Computed values

Formula	Symmetry	Case	Method	Remark	Isotropic ²⁷Al hyperfine coupling a [MHz]	Axial ²⁷Al hyperfine coupling b (A∥ = a + 2b) [MHz]
w-AlN	-	Cr_Al, charge 0, spin 3/2, about Cs symmetry, nucleus: Al with 4 N at 1.85 to 1.90 Å, 3.15 Å from the atom with the most spin, mean of 2 alike	DFT-HSE06	the isotropic part lacks core polarization	4.82	0.55
α-Al2O3	R-3c	C on Al's site next to Zr on Al's site, charge +1, spin 1/2, about C3 symmetry, nucleus: Al with 6 O at 1.77 to 2.21 Å, 3.0 Å from the atom with the most spin, mean of 3 alike	r2SCAN on HSE06 geometries	this charge is never the stable one; the isotropic part lacks core polarization	6.73	1.13